DFT results

With TM, we obtain for Si₂AsNO (P2₁, no. 4) (remark: doubtful: it includes the strain energy of another functional's geometry) a ΔH_mix relative to Si₂N₂O (Cmc21) and Si₂As₂O (Cmc21) of 145.1 meV per atom.